First-principles data

## CsErO2 (P63/mmc)
PBEsol, with HSE06's band energies results
acoustic scattering fraction of the p-type resistivity ρac/ρ (nearest 5%): 0.00 %
τm (holes): 8 fs
c-axis hole mobility (tetragonal, trigonal or hexagonal crystal): 17 cm2/V·s
hole mobility along the highest-mobility axis (full matrix elements): 17 cm2/V·s
abs(S) at nh = 10¹⁸ cm⁻³ (same model): 500 μV K⁻¹
hole density-of-states effective mass (HSE06 bands): 1.62 mₑ

## MgAl2SiN4 (I-42m)
PBEsol, with HSE06's band energies results
acoustic scattering fraction of the p-type resistivity ρac/ρ (nearest 5%): 25 %
τm (holes): 14 fs
c-axis hole mobility (tetragonal, trigonal or hexagonal crystal): 14 cm2/V·s
hole mobility along the highest-mobility axis (full matrix elements): 14 cm2/V·s
abs(S) at nh = 10¹⁸ cm⁻³ (same model): 710 μV K⁻¹
hole density-of-states effective mass (HSE06 bands): 7.92 mₑ

## half-Heusler ScAuSn (F-43m)
PBEsol, with HSE06's band energies results
acoustic scattering fraction of the p-type resistivity ρac/ρ (nearest 5%): 25 %
τm (holes): 190 fs
hole mobility along the highest-mobility axis (full matrix elements): 720 cm2/V·s
abs(S) at nh = 10¹⁸ cm⁻³ (same model): 420 μV K⁻¹
hole density-of-states effective mass (HSE06 bands): 0.80 mₑ
hole weighted mobility μw (mobility × DOS mass^(3/2)): 520 cm2/V·s

## AgAl3Sb2Te2 (P-4m2)
PBEsol, with HSE06's band energies results
acoustic scattering fraction of the p-type resistivity ρac/ρ (nearest 5%): 5 %
τm (holes): 99 fs
c-axis hole mobility (tetragonal, trigonal or hexagonal crystal): 260 cm2/V·s
hole mobility along the highest-mobility axis (full matrix elements): 410 cm2/V·s
abs(S) at nh = 10¹⁸ cm⁻³ (same model): 340 μV K⁻¹
hole density-of-states effective mass (HSE06 bands): 0.37 mₑ

## defect chalcopyrite CdAl2Se4 (I-4)
PBEsol, with HSE06's band energies results
acoustic scattering fraction of the p-type resistivity ρac/ρ (nearest 5%): 10 %
τm (holes): 11 fs
c-axis hole mobility (tetragonal, trigonal or hexagonal crystal): 15 cm2/V·s
hole mobility along the highest-mobility axis (full matrix elements): 15 cm2/V·s
abs(S) at nh = 10¹⁸ cm⁻³ (same model): 550 μV K⁻¹
hole density-of-states effective mass (HSE06 bands): 1.46 mₑ